| compound | symmetry | system | functional | remark | result |
|---|---|---|---|---|---|
| InCuSb (indium copper antimonide) | F$\bar{4}$3m, cubic | on the lattice of AgCuSb | HSE12+SOC | doubtful | DOS within ~0.2 eV of E$_F$ 0.340 states/eV per atom; mean magnitude of the group velocity on the Fermi surface 10.95 10⁵ m/s |
| HfIrGa5 | P4/mmm | - | r²SCAN+SOC | - | DOS within ~0.2 eV of E$_F$ 0.345 states/eV per atom |